Formula	Symmetry	Functional	Result
YTaO4	P21	PBEsol	lowest zone-centre optic mode frequency (negative when imaginary) 123.8 cm-1; ⟨ε∞⟩ 5.315
Sn2GeSeTe2	P3m1	PBEsol	lowest zone-centre optic mode frequency (negative when imaginary) 51.37 cm-1
NbMo2	Fmmm	PBEsol	lowest zone-centre optic mode frequency (negative when imaginary) 150.2 cm-1
Ta2CSe	P-6m2	SevenNet-0 (machine-learned potential)	lowest zone-centre optic mode frequency (negative when imaginary) 75.10 cm-1
Ta2VSi6	C222	PBE	lowest zone-centre optic mode frequency (negative when imaginary) 115.8 cm-1
ScAlO3	R3c	SevenNet-0 (machine-learned potential)	lowest zone-centre optic mode frequency (negative when imaginary) 227.4 cm-1
WMoN2	Pmm2	PBEsol	lowest zone-centre optic mode frequency (negative when imaginary) 77.98 cm-1
Cd2MnS3	Imm2	MACE-MPA-0 (machine-learned potential)	lowest zone-centre optic mode frequency (negative when imaginary) 49.96 cm-1
SnZnSe2	R3m	PBE+D3(BJ)	lowest zone-centre optic mode frequency (negative when imaginary) 36.45 cm-1
Sn3S2Se4	C2/m	PET-OMat-S+D3(BJ) (machine-learned potential)	lowest zone-centre optic mode frequency (negative when imaginary) 55.67 cm-1
Al2NP	P3m1	LDA	lowest zone-centre optic mode frequency (negative when imaginary) 149.1 cm-1
Co3Al4	Cm	EAM (force field)	lowest zone-centre optic mode frequency (negative when imaginary) 96.66 cm-1